Task: estimate the r²SCAN result for TaGeSi (Cm).
Answer: formation energy -0.24 eV/atom

Q: What does vdW-DF-cx give for Ga6PAs5 (P3m1) (remark: doubtful: it includes the strain energy of another functional's geometry)?
A: The formation energy is -0.31 eV/atom.

Task: estimate the PBE+rVV10L result for ordered Pt₂Ge₀.₅Si₀.₅ (C2/m) (remark: doubtful: it includes the strain energy of another functional's geometry).
Answer: formation energy -0.54 eV/atom

Task: estimate the r²SCAN result for AlSrGe (P6̄m2).
Answer: formation energy -0.56 eV/atom

Task: estimate the SCAN result for ordered Ta₀.₅Nb₀.₅P (Cm) (remark: doubtful: it includes the strain energy of another functional's geometry).
Answer: formation energy -1.02 eV/atom

Task: estimate the GGA-PBEsol result for disodium tin trioxide (Na₂SnO₃) (C2/c).
Answer: formation energy -1.78 eV/atom
In experiments on Na2SnO3 (phase not stated), the formation enthalpy is -1.99 eV/atom (298 K).

Q: What does GGA-PBE give for MgZnHf2O6 (R3)?
A: The formation energy is -3.04 eV/atom.

Q: What does GGA-PBEsol give for In₄La₃Cl (I4/mcm)?
A: The formation energy is -0.92 eV/atom.

Task: estimate the PET-OMAD-S+D3(BJ) (machine-learned potential) result for In3Ga5Te2Se2S4 (P3m1).
Answer: formation energy -0.45 eV/atom

Task: estimate the SevenNet-0 (machine-learned potential) result for La3AlO6 (Cmc21).
Answer: formation energy -3.42 eV/atom

Q: What does r²SCAN give for Cu₅PtNi₂Co₄ (Pmm2) (remark: doubtful: it includes the strain energy of another functional's geometry)?
A: The formation energy is 0.06 eV/atom.

Q: What does DFT-LDA give for ordered Ga₀.₂₅Al₀.₇₅Sb (Pm)?
A: The formation energy is -0.17 eV/atom.